Crystal  Symmetry  Case  Functional  Remark  E$_{f}$ [eV]
SbP$_{5}$  Cm  neutral V$_{P}$ (site 2 of 5), 60-atom cell, Sb-rich  r²SCAN+D3(BJ)  -  1.40
Ca$_{2}$CdI$_{6}$  P$\bar{3}$1m  neutral V$_{Ca}$, 27-atom cell, from the pure elements  r²SCAN+D3(BJ)-ATM  doubtful: it includes the strain energy of another functional's geometry  7.15